Simulation summary

Task: estimate the LDA result for the (001) surface of As2 Pd1 [C2/c, monoclinic] (film 8.0 angstroms in thickness).
Answer: surface energy γ 1.42 J m⁻²

Q: What does PBEsol give for C1 Hf1 N2 Zr2 [Fmm2, orthorhombic] (remark: doubtful: the k-mesh, or the interpolation on it, may be too coarse)?
A: The DOS within ~0.4 eV of E_F is 0.245 states/eV per atom.